DFT results

PdTl2Br2Cl4 (space group No. 139), (100)-oriented surface, 10.4 Å thick layer
functional: r²SCAN
conduction band minimum below the vacuum level: 6.23 eV